DFT results

B1 Pd5 (#14) was studied in linear response in PBEsol, where its electron-phonon mass enhancement parameter λ equals 0.10.